Simulation summary

rev-vdW-DF2 predicts that a neutral Ti-on-Ga antisite in MgTiGa2 (P4/mmm) (32-atom cell, from the pure elements) (remark: doubtful: it includes the strain energy of another functional's geometry) has a defect formation enthalpy ΔH_f of 0.86 eV.
HSE06 hybrid DFT predicts that ErRu2Sn (I4/mmm) has a total magnetic moment per atom of 0.80 μ_B/atom.